Task: estimate the optB86b-vdW on r2SCAN geometries result for Pd incorporated on the Ti sublattice in TiN (titanium nitride) (#225) (remark: not checked against measurements).
Answer: solution energy of Pd relative to bulk Pd and bulk Ti 6.24 eV

Task: estimate the r2SCAN result for self-trapped holes (a peroxide at charge +2) in amorphous InGaZnO4 (cooled at 3 K/ps) (on atoms within a few Å of an O site at the top of the valence band, originally bonded to Ga at 1.80 Å, Zn at 1.91 Å, Zn at 1.98 Å, Fermi level at the conduction band minimum, against the perfect film) (remark: a learned potential made the glass; not checked against measurements, and a related check on crystals missed; one site in one model; the holes would rather be in the valence band).
Answer: ΔEf (charge +2) 3.39 eV

Q: What does binary-encounter-Bethe (BEB) theory on Hartree-Fock orbitals with an ωB97M-V threshold give for gaseous Ni(OAc)2 (name: bis(acetato)nickel) (remark: not checked against measurements; Hartree-Fock's electronic state may differ from DFT's; a ground state's spin is unsure)?
A: The 100 eV total electron ionisation (EI) cross-section is 16.0 Å², the 200 eV total electron ionisation (EI) cross-section is 14.0 Å², the 500 eV total electron ionisation (EI) cross-section is 9.01 Å² and the 1000 eV total electron ionisation (EI) cross-section is 5.69 Å².

Task: estimate the binary-encounter-Bethe (BEB) theory on Hartree-Fock orbitals with an ωB97M-V threshold result for gaseous Rh(O)H (name: hydridooxorhodium) (remark: not checked against measurements; Hartree-Fock's electronic state may differ from DFT's).
Answer: 10 eV total electron ionisation (EI) cross-section 0.0866 Å², 12 eV total electron ionisation (EI) cross-section 0.348 Å², 15 eV total electron ionisation (EI) cross-section 1.09 Å², 20 eV total electron ionisation (EI) cross-section 2.55 Å², 30 eV total electron ionisation (EI) cross-section 4.60 Å² and 50 eV total electron ionisation (EI) cross-section 6.34 Å²